Computed values

Q: What does hybrid DFT (HSE06) give for MgCd4O5 (I4/mmm)?
A: The theoretical band gap is 1.17 eV.

Task: estimate the hybrid DFT (HSE06) result for InPbAg₂F₈ (P1̄).
Answer: theoretical band gap 0.39 eV

Task: estimate the hybrid DFT (HSE06) result for C6H12Cl2MnN4O2 (P21/c).
Answer: theoretical band gap 5.01 eV

Task: estimate the hybrid DFT (HSE06) result for SrZr(PO4)2 (C2/m).
Answer: theoretical band gap 5.91 eV